First-principles data

crystal; case; method; minimum P–Rh separation [angstrom]; Bader charge on the phosphorus solute [e]; grain boundary expansion relative to the clean boundary, measured along the boundary normal [angstrom]
P at the Σ5 (310)[001] symmetric tilt grain boundary in fcc Rh; interstitial dopant, areal concentration 1.09×10¹⁸ m⁻²; r²SCAN; 2.25; 0.14; 0.09